formula	symmetry	system	functional	computed electronic band gap [eV]
rhombohedral MgSnCS	R3m, #160	using the MgSnCSe cell parameters	HSE06 hybrid DFT	0.00